According to r²SCAN, H interstitial close to the Ge(001)/GeO₂ interface (2.5 Å into the Ge from interface 2, bonded to 1 O at charge +1, bonded to 1 Ge at charge -1) (remark: one site in one model; shallow levels aren't counted; includes a wider rearrangement of the stack; its depth differs with its charge) has a stable defect charge at EF − EV = 0, with EV that of Ge of 1 e and a stable charge state at the Ge CBM of -1 e.
According to RPBE on r2SCAN geometries, diffusion of interstitial niobium in hexagonal Ta₅N₆ [P6₃/mcm] (remark: not checked against measurements; may be a little too low, as the path may rely on the cell's periodic images) has a migration barrier within the (001) plane of 3.95 eV, an upper bound on the migration barrier for three-dimensional diffusion of 6.17 eV and a formation energy of the highest transition state for Nb migration, referenced to bulk Nb of 5.62 eV.
According to HSE, a silicon–vacancy defect pair (Si_Al–V_N) in w-aluminium nitride (N↑ − N↓ equivalent to 1 μB at q = +1 and 0 μB at q = 0) (remark: such barriers missed their lab check, and real ones can be far lower) has a classical barrier for electron capture at charge state +1 (configuration-coordinate diagram) of 0.54 eV and a Marcus barrier for electron capture in charge state +1 of 0.40 eV.
According to r2SCAN ΔSCF on r2SCAN+rVV10 geometries, an N atom (bonded to 2 C and Si, and to Al of the surface) of intact adsorbed SiMe2(NMe2)2 on adsorbate-free Al(111) (at a coverage of 0.91/nm²) (remark: not checked against measurements; the hole is probably overscreened in this small cell) has a N 1s CLS (reference: N bonded to 2 C and Si in gaseous BDMADMS, adsorbate-free surface WF added) of 0.49 eV and a final-state (screening) part of the N 1s shift (relative to N bonded to 2 C and Si in gaseous SiMe2(NMe2)2, after adding the adsorbate-free surface's work function) of -2.28 eV.
According to HSE, a scandium-for-hafnium substitution (Sc_Hf) in zircon-type hafnium orthosilicate (charge +1, spin 1, about C1 symmetry, nucleus: Si with 4 O at 1.60 to 1.67 Å, 3.28 Å from the atom with the most spin) (remark: a lower, rearranged state exists; the isotropic part lacks core polarization) has a ²⁹Si A-tensor principal component of least magnitude of 12.0 MHz, a ²⁹Si hyperfine parameter A2 (principal values ordered by magnitude) of 12.7 MHz and a ²⁹Si principal hyperfine coupling constant of largest magnitude of 13.5 MHz.
At the r²SCAN level, an isolated [0001] nanowire with a diameter of 0.81 nm, made of trigonal Al₃Pt₂ [P3̄m1] (17-atom Al₁₀Pt₇ repeat unit, axial transport at 300 K, atomic-sphere projection) shows a ballistic conductance fraction at undercoordinated sites of 89.0 %.
At the r2SCAN+rVV10 with HSE06 band edges level, a boron-for-selenium substitution (B_Se) in orthorhombic antimony(III) selenide (Wyckoff 4c, CN = 5 (Sb), d_avg = 3.00 Å, μi = μi(elemental phase)) (remark: not checked against measurements) shows an E_form (EF at midgap) of 2.02 eV and a favoured charge state with the Fermi energy at the middle of the band gap of 3 e.
At the ωB97M-V/SMD//B3LYP-D4 level, the fourth intermediate in the aqueous cleavage of the Si-O bond of SiF3-OSiH3 (a cluster model of SiO2) by H3PO4 (4 further explicit waters, etchant at 1 mol/L, associative path; at this point: adduct) shows a WBI(Si–O_leaving) of 0.38, an IAO charge on the central Si atom of 1.95 e and a charge of the departing O atom in the intrinsic atomic orbital basis of -0.82 e.
At the HISS + one-dimensional multiphonon theory with HSE06 coupling level, an oxygen antisite on the nitrogen site (O_N) in sinoite (disilicon dinitride oxide) (N↑ − N↓ equivalent to 0 μB at q = +1 and 1 μB at q = 0) (remark: one charge is never the lowest (negative U); one vibration describes it poorly; from an extrapolated curve; other routes probably dominate; such values missed their lab check badly, and real capture can be far faster) shows an electron capture cross-section σn at room temperature via direct multiphonon emission, defect charge q = +1 before capture of 2.4e-16 cm².
According to transition-state theory on r2SCAN+rVV10, an individual Pd atom on the (0001) surface of Ru (remark: this method missed its lab check on barriers; the program warned about an electronic state; only a scale, as the barrier is under 3 kT) has a Γ_hop per path in the easiest direction at 400 °C of 1.1e+11 s⁻¹.
According to r²SCAN, a C vacancy near the interface of nitridated SiO₂ with the polar faces of 4H-SiC (0.8 Å into the 4H-SiC from interface 2, the C face, (000-1), of 4H-SiC against nitrided SiO2, at a site bonded to 1 O + 3 Si) (remark: one site in one model; a metastable level in HSE06; the defect moves or rebonds away from this site; the same calculation in HSE06 missed its lab check) has a thermodynamic charge-state transition energy (+2/+1) measured from the valence band top of 4H-SiC of 0.41 eV.
According to ωB97M-V/SMD//B3LYP-D4, hydrolytic cleavage of the zirconium–oxygen bond of the ZrO₂ model compound Zr(OH)₃-OZr(OH)₃ facilitated by aqueous NH₃ (3 additional explicit water molecules, 1 M etchant, hydrolysis) (remark: this method missed its lab check; includes the metal's uptake of water; the metal may hold too few waters; forms with a further bridge, which can be much lower, were left out) has a Gibbs free energy of the reactant complex relative to the separated reactants at 25 °C of -95.0 kJ mol⁻¹ and a relative Gibbs energy of the post-reaction complex (25 °C, separated reactants as zero) of -48.3 kJ mol⁻¹.
According to HSE06 on r2SCAN+rVV10 geometries, Sb-doped 2H-MoSe₂ (P63/mmc, 6.25% of Se sites substituted, 2.0×10²¹ cm⁻³) (bulk layered compound, periodic impurities in the neutral charge state, lattice vectors from r2SCAN+rVV10 before doping, SOC off) (remark: not checked against measurements; the sampled k-points may miss some valleys) has an EV − EF (undoped host with the same number of holes in jellium) of 0.482 eV.
According to ωB97X-D3(BJ), gaseous YCl3(py)⁺ (doublet, cation of: trichloro(pyridine)yttrium) has a ∠(Cl–Y–N)_max of 110 °.
At the r²SCAN level, an isolated Rh atom dissolved in a-SiOₓ of composition x = 1.75 (ensemble mean over amorphous models, lowest-energy site in each) (remark: not checked against measurements; the glass is a bond-switching model; charge or spin leaves the guest in some cells; an electronic state is unsure; inside a band) shows a (2+/3+) defect level above the top of the valence band of -1.12 eV.
At the r2SCAN+rVV10 on rev-vdW-DF2 geometries level, an ordered monolayer of the aminosilane C8H21NSi (O-H* + R-SiMe2(NMe2) → O-SiMe2R* + HNMe2, R = butyl) on Si(111), with one OH on each top Si atom (2.61 molecules per nm², 1 per cell) (remark: this kind of calculation missed its lab check; such changes were mostly too negative) shows a WF shift vs. uncoated substrate (flat-band vacuum-level step) of -0.15 eV.